Formula  Case  Theory  Remark  Shortest bond length Rh-Rh [Å]  Longest bond length Rh-Rh [Å]  Bond length Rh-W (to the adsorbate) [Å]
adsorbate-free Rh(111)  surface Rh atom (bonded to 9 Rh, and to W of the adsorbate; 0.1 Å above the adsorbate-free surface's top heavy atom) beside the adsorbed product of the step WCl5 → WCl4* + Cl*, adsorbed at an areal density of 1.01/nm²  r2SCAN+rVV10  the product may have lower forms  2.62  2.79  2.29